DFT results

## bare W(110), reaction HfCl4 → HfCl3* + Cl* at a full inhibitor layer of methanethiol (bound by MeSH → CH3S* + ½ H2; 8.1 per nm²), 1.48 nm² cell
r2SCAN+rVV10 results
remark: other bonds change too; the inhibitors move aside, over an unknown barrier
reacting Hf-Cl distance at the transition state: 3.91 Å
reacting Cl-W distance at the transition state: 3.08 Å

## TiRuSi [Pnma], r2SCAN structure, axes b < a < c
r2SCAN+SOC + Boltzmann transport with a constant mean free path results
remark: not checked against measurements
orbital MR (B ⊥ I, Bλ = 100 T nm, three-axis average): 1.7 %
orbital MR (B ⊥ I, Bλ = 1000 T nm, three-axis average): 60 %
orbital LMR at B × MFP = 100 T nm (mean of three axes): 0.41 %
orbital LMR at B × MFP = 1000 T nm (mean of three axes): 7.1 %

## amorphous In-Zn oxide (In:Zn = 1:1), In atom (neighbours O at 2.07, 2.16, 2.20, 2.24, 2.24 and 2.49 Å; nearest metal Zn at 2.89 Å; 3.56 Å from the defect) at interstitial H (charge 0; as H on metal; nearest metals Zn at 1.8 Å, Zn at 1.8 Å, In at 3.6 Å, In at 3.6 Å and Zn at 3.6 Å)
HSE06 on r2SCAN geometries results
remark: a learned potential made the glass; this form is never the stable one in HSE06
N$_s$↑ − N$_s$↓ in the atom's PAW sphere: -0.001 electrons
n$_p$↑ − n$_p$↓ within the atomic PAW sphere: -0.001 electrons
d contribution to the atomic spin moment inside the PAW sphere: 0.000 electrons

## aqueous-phase reaction between CH$_3$C(O)OOH and SiH(GeH$_3$)(SiH$_3$)$_2$ forming CH$_3$COOH and SiH(SiH$_3$)$_2$(OGeH$_3$), undissociated molecules at 1 mol/L in pure water, no explicit solvent
ωB97M-V/C-PCM//B3LYP-D4 results
remark: checked against only a few measurements
free energy of reaction ΔG$_r$ (T = 25 °C): -401.6 kJ mol⁻¹

## SiO$_2$ (amorphous, Si-CH$_3$ coverage 4.1 nm⁻²), F atom (in F2N; bonded to N; one of 2 alike) of reacted NF3 (split into CH3F2N (with CH3 from the slab, with no bond to the surface) and F (on Si)), coverage 0.69 per nm²
HSE06 ΔSCF on r2SCAN+rVV10 geometries results
remark: its lab check passed, but had no case like this; one small patch, and a learned potential made the glass; other products may be lower
F 1s core ionization energy (relative to the vacuum level of the surface with no adsorbate, calibrated using one experimental peak): 692.49 eV

## O vacancy at the 180° domain wall on (11-20) in wurtzite ZnO, the armchair inversion boundary, charge +2, one defect per 116 Å² of wall
HSE06 on r2SCAN+rVV10 geometries results
remark: not checked against measurements; uncorrected for its images' field, which can attract the wall
energy of attraction between the defect and the domain wall (negative if they repel): 0.145 eV
unsigned energy difference of the defect between the two domains: 0.001 eV

## PH$_2$* → PH* + H* on Ru/Si-terminated RuSi(110) with the CsCl structure
rev-vdW-DF2 results
P-H bond length in the transition state (breaking bond): 1.60 Å
magnitude of the TS imaginary frequency with the slab atoms held fixed: 188 cm⁻¹
q$_{Bader}$(ads) at the TS: -0.33 e
ZPE difference between transition state and initial state: -0.09 eV

## aqueous complexation reaction [In(H$_2$O)$_6$]³⁺ + C$_7$H$_5$O$_2$⁻ = [In(C$_7$H$_5$O$_2$)(H$_2$O)$_5$]²⁺ + H$_2$O, ligand, in any protonation state: benzoate
LC-ωPBE-D3(BJ)/SMD//B3LYP-D4 with no outer waters results
remark: the same calculation in ωB97M-V/SMD missed its lab check; the method's mean absolute error on like measurements is 8.8 log units
base-10 logarithm of the binding constant K at 25 °C: 12.0

## H$_2$O* + O* → 2 OH* on the Si-terminated CoSi$_2$(111) surface
RPBE//rev-vdW-DF2 results
remark: not checked against measurements
reaction energy with each species adsorbed separately: -0.93 eV

## AlBr2 adsorbed on Al-terminated Al3Ta(110)
rev-vdW-DF2 results
remark: this method missed its lab check
formation energy referenced to solid Al and gas-phase HBr and H$_2$: -3.36 eV

## Al [Fm-3m], suspended 1.28 nm diameter [110]-oriented nanowire, 23 atoms per repeat, 300 K, current along the wire, by projection on atomic spheres
DFT (r2SCAN) results
relative contribution of under-coordinated atoms to the ballistic conductance: 63.0 %

## aqueous-phase reaction between HF and SiH$_2$(OH)(SiH$_2$PH$_2$) forming SiH$_2$F(OH) and SiH$_3$(PH$_2$), undissociated molecules at 1 mol/L in pure water, no explicit solvent
ωB97M-V/SMD//B3LYP-D4 results
remark: checked against only a few measurements; the continuum hydrates HF too weakly
free energy of reaction ΔG$_r$ (T = 25 °C): -149.4 kJ mol⁻¹
ΔE$_{elec}$ of reaction: -142.0 kJ mol⁻¹